{"formula": "the gas-phase ligand exchange TiHCpCl2 + BH3 → TiH2CpCl + BH2Cl", "xc": "PBE0-D3(BJ)//ωB97X-D3(BJ)", "remark": "not checked against measurements", "molar reaction enthalpy Δ_rH at T = 298 K [kJ/mol]": 91.8}
{"formula": "Ga_Al near the interface of Al2O3-capped, cation-terminated In0.5Ga0.5As(001)", "case": "2.0 Å into the amorphous Al2O3 from interface 2, the lower cation-terminated (001) face of In0.5Ga0.5As against Al2O3, at a site bonded to 4 O", "xc": "HSE", "remark": "one site in one model", "net spin polarization N↑ − N↓ in charge state 0 [Bohr magnetons]": 0.00, "minimum bond length at the Ga atom (Ga–O bond), charge state 0 [angstrom]": 1.776, "IAO charge of the Ga atom, charge state 0 [e]": 1.14}
{"formula": "N2 adsorbed on Rh(100)", "xc": "rev-vdW-DF2", "remark": "this method missed its lab check on binding energies", "ΔG_ads (harmonic approximation, 200 °C, 10 Pa) [eV]": 0.46, "ΔG_ads (harmonic approximation, 300 °C, 10 Pa) [eV]": 0.71, "ΔG_ads (harmonic approximation, 400 °C, 10 Pa) [eV]": 0.96}
{"formula": "amorphous Ga-Zn mixed oxide with a molar Ga-to-Zn ratio of 1:5", "case": "Zn atom (bonded to 4 O; 3.76 Å from the defect) at an O vacancy (charge +2; the missing O was bonded to 1 Ga and 2 Zn; nearest metals Ga at 1.8 Å, Zn at 2.1 Å, Zn at 2.5 Å, Zn at 3.2 Å and Zn at 3.6 Å)", "xc": "r²SCAN", "remark": "not checked against measurements; a learned potential made the glass; without the cell's charged background, about 0.2 eV higher per unit of positive charge; with the core hole its sign may differ", "initial-state ΔBE(Zn 1s) vs. the Zn mean in the defect-free film [eV]": -0.02, "initial-state Zn 1s core-level binding energy shift relative to the same atom in the defect-free structure [eV]": 0.00}
{"formula": "cubic Y2O3", "sg": "Ia-3", "case": "Al on Y's site next to a vacancy of O, charge -1, spin 1/2, on the Y site with 6 O at a mean 2.28 Å, about C1 symmetry, nucleus: Al with 2 O at 1.80 to 1.81 Å, part of the defect, 3.31 Å from the atom with the most spin", "xc": "DD-PBE0 on HSE06 geometries", "remark": "the isotropic part lacks core polarization", "isotropic component of the aluminum-27 hyperfine interaction [MHz]": -119, "²⁷Al anisotropic hyperfine constant b (A∥ = a + 2b) [MHz]": 16.8}
{"formula": "InAl3As4", "sg": "P-43m", "case": "Si on Al's site, an ordered alloy", "xc": "r²SCAN", "nearest-neighbour Si–As distance, charge state -1 [angstrom]": 2.41, "displacement of Si from the lattice site in charge state -1 [angstrom]": 1.42}
{"formula": "α-cristobalite SiO2(101) with 4.9 single silanols per nm²", "case": "band of the O-H stretch of OH bonded to Ru (one mode per cell) at the reacting site after the step O-Ru(C5H5)(CO)2* + H2O → O-Ru(OH)(CO)2* + CpH (earlier: RuCpEt(CO)2 binds at O-H and loses Et as C2H6), 1.6 nm² cell", "xc": "rev-vdW-DF2", "remark": "not checked against measurements; the product may have lower forms", "IR intensity per cell with the field normal to the surface [km/mol]": 26}
{"formula": "wurtzite GaN", "sg": "P63mc", "case": "B on Ga's site next to interstitial N, charge -1, Cs symmetry, local vibrational mode: the 4th highest of 10", "xc": "r²SCAN", "harmonic vibrational frequency shift on substituting ¹⁰B for the defect's ¹¹B [cm⁻¹]": 4.4, "harmonic ¹⁴N → ¹⁵N isotope shift for an N atom 1.65 Å from the defect B atom [cm⁻¹]": -17.8}
{"formula": "cubic BAs", "sg": "F-43m, cubic", "case": "substitutional vanadium impurity at the B site", "xc": "r²SCAN with HSE06 band edges", "remark": "less sure for a partly filled d or f shell; this method missed its lab check", "trap level E_t − E_v (0/-) [eV]": 1.08, "trap depth E_c − E_t (0/-) [eV]": 0.75}
{"formula": "YAl3N4", "sg": "Cm", "case": "Er on Al's site, an ordered alloy, on the 2a site with 4 N neighbours at a mean 1.96 Å", "xc": "DD-RSH-CAM", "remark": "this charge state isn't settled", "nearest-neighbour Er–N distance, charge state +1 [angstrom]": 2.19, "displacement of Er from the lattice site in charge state +1 [angstrom]": 0.06, "nearest-neighbour Er–N distance, charge state 0 [angstrom]": 2.21, "displacement of Er from the lattice site in charge state 0 [angstrom]": 0.09}
{"formula": "WS2", "case": "recoiling W atom, 2H polytype (6 S neighbours), 150-atom box at 0 K on the r2SCAN+rVV10 lattice, knock-on velocity parallel to [0.69 0.31 -1 -0.51], 31° from head-on at a bonded neighbour, clearing the S atom 2.1 Å ahead by 1.2 Å, single 17.2 eV knock-on run", "xc": "r²SCAN", "remark": "not checked against measurements", "stored energy E_stored of the displacement damage after structural relaxation [eV]": 9.53}
{"formula": "I dissociation step SiIN(C(CH3)(NCH(CH3)2))(CH(CH3)2)(ad) → SiN(C(CH3)(NCH(CH3)2))(CH(CH3)2)(ad) + I(ad) on the Co/Si-terminated CoSi2(110) slab", "xc": "harmonic transition-state theory on optB88-vdW//rev-vdW-DF2", "remark": "the same calculation in rev-vdW-DF2 missed its lab check on barriers; the barrier may be too low, as DFT didn't follow the whole path", "log10(k_f/s⁻¹) at 200 °C": 10.1, "log10(k_f/s⁻¹) at 300 °C": 10.6, "log10(k_f/s⁻¹) at 400 °C": 10.9, "log10 of the reverse rate constant in s⁻¹ at 300 °C, per site at unit coverages": 3.3}
{"formula": "a-In–Ga–Zn–O with cation ratio In:Ga:Zn = 1:3:6", "case": "In atom (neighbours O at 2.06, 2.11, 2.16, 2.17 and 2.33 Å; nearest metal Ga at 3.11 Å; 4.69 Å from the defect) at an O vacancy holding one H (charge 0; as H on metal; the missing O was bonded to 2 Ga and 2 Zn; nearest metals Zn at 2.0 Å, Zn at 2.1 Å, Ga at 2.1 Å, Ga at 2.3 Å and Zn at 3.1 Å)", "xc": "r²SCAN", "remark": "not checked against measurements; a learned potential made the glass; this method's Ga and In couplings were 30 to 70% too small in two measured radicals; the isotropic part lacks core polarization; this form is never the stable one in HSE06", "isotropic hyperfine interaction with the indium-115 nucleus [MHz]": 108, "principal hyperfine parameter A_ii of ¹¹⁵In (smallest in magnitude) [MHz]": 104, "principal value of A(¹¹⁵In) with the second-largest magnitude [MHz]": 104, "strongest principal hyperfine coupling to the indium-115 nucleus [MHz]": 115}
{"formula": "monoclinic HfO2", "sg": "P21/c", "case": "Nb on Hf's site next to Si on Hf's site, net spin 2 μB at charge -1 and 1 μB at charge -2, in a metastable form at charge -2", "xc": "HISS", "remark": "from an extrapolated curve; such barriers missed their lab check, and real ones can be far lower", "Marcus barrier for conduction-band electron capture by the -1 charge state [eV]": 0.12}
{"formula": "Si-Si bond cleavage in SiH(OH)2-SiH3 (a cluster model of silicon) by NH2O⁻ in aqueous solution", "case": "microsolvated by 3 extra waters, 1 mol/L etchant, associative route", "xc": "ωB97M-V/C-PCM//B3LYP-D4", "remark": "this method missed its lab check", "ΔG_PC relative to isolated reactants (T = 25 °C) [kJ/mol]": -126.3}
{"formula": "Fe diffusion along the Σ7 (321)[-111] symmetric tilt grain boundary in fcc Al", "xc": "RPBE", "remark": "the same calculation in r2SCAN missed its lab check; metastable, as the host can rebuild around the defect", "E_m of the Fe–vacancy complex on Al sites, ∥ [-111] [eV]": 1.17, "E_m of the Fe–vacancy complex on Al sites, ∥ [1-45] [eV]": 1.17}